First-principles data

r2SCAN+rVV10 run on partially F-terminated AlN(0001) (three F to every four top Al atoms), surface F atom (bonded to Al; accepting an H bond from N; 0.1 Å below the adsorbate-free surface's top heavy atom; F-Al 1.68 Å) beside intact adsorbed NH3, adsorption density 1.00 nm⁻² (remark: the slab has an unscreened polarization field; a bond of the surface opens) finished: length of the hydrogen bond accepted from nitrogen, measured between H and the acceptor = 2.11 Å